## CH<sub>2</sub>C* dissociation into CH<sub>2</sub>* and C* on Cu(111)
rev-vdW-DF2 results
remark: not checked against measurements
reaction energy (each species adsorbed separately): 2.36 eV

## otherwise H-covered Si(001)-2×1, reaction SiH4(g) → SiH3* + H* (dissociative adsorption) at neighbouring atoms of two dimers in one row (bare Si and bare Si), 2.36 nm² cell
transition-state theory on rev-vdW-DF2//r2SCAN+rVV10 results
remark: r2SCAN+rVV10 missed its lab check on barriers; the saddle may be that of another motion
log10 of the rate of crossing the barrier in s⁻¹ (from the gas at 1 Torr, per free site, 600 °C): 4.8
log10 of the rate of crossing the barrier in s⁻¹ (from the gas at 1 Torr, per free site, 800 °C): 4.6
log10 of the rate of crossing the barrier in s⁻¹ (from the gas at 1 Torr, per free site, 1000 °C): 4.5

## CC(O)O* dissociation into CO<sub>2</sub>* and C* on Rh(211)
r2SCAN+rVV10//rev-vdW-DF2 results
remark: the same calculation in rev-vdW-DF2 missed its lab check; the slab's lower magnetic state isn't used
activation barrier from the adsorbed reactant: 0.93 eV

## monoclinic HfO2 (space group P21/c), Se on O's site, on the O site with 4 Hf neighbours at a mean 2.20 Å, net spin 0 μB at charge +4 and 1 μB at charge +3, in a metastable form at charge +3
DD-r2SCAN results
remark: it has rearranged away from the named sites; one charge is never the lowest (negative U); an unsure charge correction
mass-weighted displacement ΔQ between the charge states (+4/+3): 4.29 amu^½ Å
largest displacement of an atom between the charge states (+4/+3): 0.35 Å

## InGaZnO<sub>4</sub> in a low-density amorphous state at 4.75 g/cm³, In atom (with a share of the trapped electrons; neighbours O at 2.06, 2.13 and 2.22 Å; nearest metal Zn at 2.92 Å; 5.11 Å from the defect) at interstitial H (charge -1; as a hydroxyl; nearest metals Zn at 2.3 Å, In at 2.6 Å, In at 2.7 Å, In at 2.8 Å and Ga at 2.9 Å)
HSE06 on r2SCAN geometries results
remark: such values missed their lab check, which had only other elements; a learned potential made the glass; metals trap two of the electrons, and in HSE06 such forms are almost never as stable as charge +1; includes a lasting rearrangement of the glass
quadrupole coupling C_Q of ¹¹⁵In: 263 MHz
field-gradient asymmetry η: 0.74

## β-Ga<sub>2</sub>O<sub>3</sub>, Cr on the Ga site (CrGa), on Ga bonded to 6 O at 2.00 Å on average, magnetization 2 μB per cell at charge +1 and 3 μB per cell at charge 0
DD-r2SCAN results
remark: the host also self-traps holes; such barriers missed their lab check, and real ones can be far lower
classical capture barrier from the configuration-coordinate curves (hole capture at charge 0): 0.07 eV
Marcus capture barrier (hole capture at charge 0): 0.05 eV

## gas-phase dissociative ionization e⁻ + MgCp(SMe) → Mg(SMe) + Cp⁺ + 2 e⁻
PBE0-D3(BJ)//ωB97X-D3(BJ) results
remark: not checked against measurements
thermochemical threshold energy at 0 K: 11.67 eV

## gaseous TaMeCl2, name: dichloro(methyl)tantalum
binary-encounter-Bethe (BEB) theory on Hartree-Fock orbitals with an ωB97M-V threshold results
remark: not checked against measurements; Hartree-Fock's electronic state may differ from DFT's; a ground state's spin is unsure
total electron-impact ionization cross section at 8 eV: 0.0536 Å²
total electron-impact ionization cross section at 10 eV: 0.308 Å²
total electron-impact ionization cross section at 12 eV: 0.703 Å²
total electron-impact ionization cross section at 15 eV: 2.14 Å²
total electron-impact ionization cross section at 20 eV: 5.66 Å²
total electron-impact ionization cross section at 30 eV: 10.0 Å²

## Al(CH3)Cp adsorbed on Al-terminated Al3Ti(110)
rev-vdW-DF2 results
remark: this method missed its lab check
formation energy (against Al(s), CH4(g) and H2(g)): 5.24 eV

## gas-phase proton-transfer reaction BBr<sub>3</sub> + CH<sub>3</sub>OH → BBr<sub>2</sub>OCH<sub>3</sub> + HBr
CCSD(T)//ωB97X-D3(BJ) results
reaction enthalpy at 298 K: -79.8 kJ/mol

## OSG (SiCOH) with one methyl group per Si atom (modeled as Si<sub>22</sub>C<sub>22</sub>O<sub>33</sub>H<sub>66</sub>), reaction Si-O + H2 → Si-H + H-O of one molecule with one Si-O bond, at a typical Si–O–Si linkage of 149°, breaking bond 1.64 Å, target Si bonded to 2 O and 2 C, leaving O to 2 Si
PBE0-D3(BJ) on r2SCAN+rVV10 geometries results
remark: not checked against measurements; the glass is a bond-switching model
energy of the molecule beside the bond before it reacts (relative to the free gas and the empty glass): 0.01 eV

## a-InGaZnO (In:Ga:Zn = 1:3:6), Ga atom (neighbours O at 1.88, 1.90 and 1.90 Å; H at 2.13 Å; nearest metal Zn at 2.72 Å; 1.7 Å from the defect) with the most spin in its sphere at an O vacancy holding one H (charge 0; as H on metal; the missing O was bonded to 1 Ga and 2 Zn; nearest metals Ga at 1.7 Å, Zn at 1.8 Å, Zn at 2.2 Å, Zn at 2.6 Å and Ga at 3.2 Å)
HSE06 on r2SCAN geometries results
remark: a learned potential made the glass; this form is never the stable one in HSE06
net s spin on the atom (in its PAW sphere): 0.122 electrons
net p spin on the atom (in its PAW sphere): 0.107 electrons
net d spin on the atom (in its PAW sphere): 0.005 electrons

## TiSi (space group Pnma, #62), freestanding 1.09-nm-thick (010)-oriented thin film, thickness 6 ML, temperature 300 K, current direction [001]
PBEsol on rescaled r2SCAN geometries results
remark: not checked against measurements
ballistic conductance per width: 4.01 G₀/nm
ballistic conductance per cross-sectional area: 0.287 ×10¹⁵ S/m²
ratio to the bulk's ballistic conductance per area: 1.17
ratio to the bulk's conductivity (at the same constant relaxation time): 0.623

## dissociation of adsorbed C<sub>2</sub>H<sub>5</sub> into adsorbed C<sub>2</sub>H<sub>4</sub> and H on Mo/N-terminated β-Mo<sub>2</sub>N(001)
r2SCAN+rVV10//rev-vdW-DF2 results
remark: not checked against measurements
reaction energy (each species adsorbed separately): -0.29 eV

## tetragonal (P42/nmc) HfO2 with La on 12.5% of the cation sites and compensating vacancies on 3.12% of the O sites, clamped to the polar phase's (111) plane at 0% biaxial strain, in its own lowest orientation, one quasi-random Hf28La4O62 cell
r2SCAN+rVV10 results
remark: the tetragonal cell is distorted, and is tetragonal only on average; nearer to cubic than to tetragonal
density: 9.910 g/cm³
effective polar phonon frequency: 241 cm-1

## α-cristobalite SiO2(101) with 4.9 single silanols per nm², O atom (in C8H21HfN2O2; bonded to C and Hf) of the adsorbed product of the step O-Hf(NEtMe)3* + glycol → O-Hf(NEtMe)2(OCH2CH2OH)* + HNEtMe (earlier: Hf(NEtMe)4 binds at O-H and loses NEtMe as HNEtMe), coverage 0.61 per nm²
HSE06 ΔSCF on r2SCAN+rVV10 geometries results
remark: not checked against measurements; the product may have lower forms
core-level O 1s binding-energy shift (relative to O bonded to H and C in gaseous glycol, the mean over its unlike such atoms): -1.98 eV